r2SCAN run on O vacancy near the a-Al₂O₃/c-In₂O₃(001) (bixbyite) interface, at a depth of 0.0 Å from interface 1 in bixbyite In₂O₃ (remark: one site in one model; the same calculation in HSE06 missed its lab check) finished: (+2/0) charge-transition level measured from the valence-band top of bixbyite In₂O₃ = 1.48 eV